Formula; Space group; Case; Theory; Remark; Highest Γ-point phonon frequency [cm-1]
RhMnTiGe; #216; (001) in-plane biaxial strain of -0.8%; DFT-PBEsol; without LO-TO splitting; 270
PtNi2Al3; P4/mmm; -; PET-OMat-S (machine-learned potential); without LO-TO splitting; 337
In2SrP2; #166; using the CaIn2P2 cell parameters; PET-OMat-S (machine-learned potential); without LO-TO splitting; 286
Mo3TaTi2; #65; +1% axial strain in the [100] direction; EAM (force field); without LO-TO splitting; 277
WSc5YO12; #1; +2% biaxial strain in (001), no Poisson relaxation; DFT-PBEsol; without LO-TO splitting; 790
Ag2BaGeSSe3; #1; uniaxially strained by +2% along [100], zero transverse strain; DFT-PBEsol; without LO-TO splitting; 352
La4O; #221; -; PET-OMat-S (machine-learned potential); without LO-TO splitting; 254
InAg2Au; #47; -; DFT (LDA); without LO-TO splitting; 178
PtAu2Zn3; P4/mmm; -; DFT (LDA); without LO-TO splitting; 209
ZrGe; #63; -; PET-OMAD-S (machine-learned potential); without LO-TO splitting; 248
HgCs2SiSe4; #82; using the Cs2HgGeSe4 cell parameters; PET-OMAD-S (machine-learned potential); without LO-TO splitting; 388
GaAuYCd; #216; -; DFT-PBEsol; without LO-TO splitting; 169